First-principles data

r²SCAN+rVV10 predicts that Bi4CaS7 (No. 8) has a cell volume per atom of 25.6 A^3/atom.